| formula | space group | system | measured | functional | result |
|---|---|---|---|---|---|
| FeV | Pm-3m | - | ordered moment = 1.14 μB (CsCl type, ordered, for Fe, approximate, derived from sublattice moments of 80% ordered sample) | GGA-PBEsol | DOS near EF (about ±0.2 eV) 1.335 states/eV per atom; mean Fermi velocity ⟨vF⟩ 2.818 10⁵ m/s; spin polarization P close to the Fermi level 62.36 %; maximum spin magnetic moment on a single atom 0.924 μB |
| HfTa2C3 | Cmcm | (001) surface, 9.0 Å film | - | rev-vdW-DF2 | DOS near EF (about ±0.2 eV) 0.217 states/eV per atom |